DFT results

Crystal & Symmetry & System & Theory & Remark & Result \\
\hline
stannite Cu2HgSnSe4 & I-42m & -1% (001) biaxial strain & r²SCAN & - & reflectivity at 589 nm 28.97 %; n at 589 nm 2.844; k (589 nm) 1.113; n at 193 nm 2.008; k (193 nm) 1.725 \\
CrRhNi2 & F222 & - & r²SCAN & doubtful & reflectivity at 589 nm 64.28 %; n at 589 nm 2.925; k (589 nm) 4.165; n at 193 nm 0.859; k (193 nm) 2.157 \\
Hf4InC3 & P63/mmc & - & r²SCAN & - & reflectivity at 589 nm 49.66 %; n at 589 nm 3.258; n at 193 nm 1.866; k (193 nm) 1.809 \\
AlRuO3 & Pm-3m & - & r²SCAN & doubtful & reflectivity at 589 nm 62.98 %; n at 589 nm 1.278; k (589 nm) 2.936 \\